According to DFT-PBE, CGeSi4 (No. 44) has a calculated energy gap of 0.0 eV.
At the PBE+U level, the europium platinum nickel carbide Eu2Pt2NiC6 (No. 65) shows an enthalpy of formation of 0.6 eV per atom.
At the PBE0@PBE level, CdMg2ZnS3Se (No. 8) (-1.2% biaxial strain in the (001) plane) shows a calculated min. direct gap of 3.767 eV.
At the DFT (r2SCAN) level, B2 CoFe shows a DOS within ~0.2 eV of EF of 0.373 states/eV per atom, a ⟨vF⟩ of 6.296 10⁵ m/s, a spin polarization near the Fermi level of -31.48 % and a maximum atom-resolved spin moment of 2.997 Bohr magnetons. In the lab, it shows an ordered moment of 2.9 μB (for Fe, ordered alloy, neutron diffraction and magnetometer).
According to SevenNet-0 (machine-learned potential), the Mg-Cu-Cd compound Mg2CuCd (No. 225) (on the lattice of Mg2AuCd) has a C11 of 43.62 GPa, a C12 of 43.95 GPa and a C44 of 16.88 GPa.
According to DFT (r2SCAN), In3As2Sb (No. 1) (+0.75% biaxial strain in the (010) plane) has a unit-cell edge length a of 4.405 Å, a b-axis length of 7.730 Å, a c of 11.79 Å, a crystal density of 5.502 g/cm³, a mean nearest-neighbour distance of 2.687 Å and a shortest In–X distance (X in the first shell) of 2.650 Å.
At the DFT-PBE level, the scandium yttrium nitride Sc2YN3 (No. 164) shows an enthalpy of formation of -1.8 eV per atom.
At the DFT-PBE level, TiCuAl2 (Imm2) shows a unit-cell edge length a of 2.738 Å, a b-axis length of 8.868 Å, a c of 4.966 Å, a crystal density of 4.555 g/cm³, a mean nearest-neighbour distance of 2.657 Å and a shortest Cu–X distance (X in the first shell) of 2.631 Å.
At the HSE06@PBE level, ordered Al0.75Ga0.25P (No. 215) shows a calculated energy gap of 2.3 eV.
At the DFT-PBE level, the tantalum phosphide TaP4 (No. 123) shows a highest Γ-point phonon frequency of the simulation cell of 438.6 cm^-1.
According to DFT-PBEsol, zinc metasilicate (ZnSiO3) (No. 72) (-1% biaxial strain in the (100) plane) has an average electron effective mass of 0.46 m₀.
According to DFT (LDA), TiV3O8 (P2/m) has a DOS within ~0.4 eV of EF of 0.495 states/eV per atom, a spin polarization near the Fermi level of 77.51 % and a maximum atom-resolved spin moment of 1.305 Bohr magnetons.
According to PBE+U, the strontium chromium titanium oxide Sr2Cr2Ti4O13 (No. 12) has an enthalpy of formation of -3.3 eV per atom.
According to optB88-vdW, GeSi13 (No. 160) (-1% biaxial strain in the (0001) plane) has an average electron effective mass of 0.27 m₀.
According to MACE-MPA-0 (machine-learned potential), HfMoCN (No. 156) (+4.5% shear strain between [11-20] and [0001]) (remark: doubtful: it relaxed to a cell whose proportions differ from the given one's by over 8%) has a strain energy of 7.556 meV per atom and a shear stress τ of 4.912 GPa.
According to DFT-PBEsol, Si6CGe5 (No. 156) (+3% biaxial strain in the (0001) plane) has a DOS within ~0.4 eV of EF of 0.091 states/eV per atom and an average in-plane stress (σxx + σyy)/2 (tensile > 0) of 5.269 GPa.